{"compound": "the gas-phase dissociative ionization e⁻ + HfI(NMe2) → HfI + NMe2⁺ + 2 e⁻", "method": "PBE0-D3(BJ)//ωB97X-D3(BJ)", "remark": "not checked against measurements; a ground state's spin is unsure; the ion is taken intact, though it has a lower isomer", "0 K thermochemical limit for the reaction [eV]": 12.82}
{"compound": "dipolar dissociation (DD) channel e⁻ + RuBr(CO)2 → Br⁻ + [Ru(CO)2]⁺ + e⁻ (gas phase)", "method": "ωB97M-V//ωB97X-D3(BJ)", "remark": "not checked against measurements", "0 K thermochemical limit for the reaction [eV]": 7.40}
{"compound": "the gas-phase dissociative electron attachment e⁻ + Sn(OH)4 → Sn(OH)3⁻ + OH", "method": "r2SCAN-D4//ωB97X-D3(BJ)", "remark": "not checked against measurements", "0 K thermochemical limit for the reaction [eV]": 0.72}
{"compound": "e + BH2I → H + BHI+ + 2e (dissociative ionization, gas phase)", "method": "PBE0-D3(BJ)//ωB97X-D3(BJ)", "remark": "not checked against measurements", "0 K thermochemical limit for the reaction [eV]": 11.66}